Computed values

gas-phase dissociative electron attachment e⁻ + SbH2(NEt2) → SbH(NEt2)⁻ + H; PBE0-D3(BJ)//ωB97X-D3(BJ) (remark: not checked against measurements); thermochemical threshold at 0 K 1.47 eV
a-InGaZnO (In:Ga:Zn = 5:1:6), O atom (bonded to 3 In; 3.95 Å from the defect) at interstitial H (charge -1; as a hydroxyl; nearest metals Zn at 2.4 Å, Zn at 2.4 Å, In at 2.6 Å, In at 2.7 Å and Ga at 3.1 Å); DFT-r2SCAN (remark: not checked against measurements; a learned potential made the glass; it may ionize in a larger cell; metals trap two of the electrons, and in HSE06 such forms are almost never as stable as charge +1; without the cell's charged background, about 0.2 eV higher per unit of positive charge; with the core hole its sign may differ); O 1s binding energy shift without final-state effects, relative to the O average in the defect-free film -0.59 eV; initial-state O 1s core-level binding energy shift relative to the same atom in the defect-free structure 0.08 eV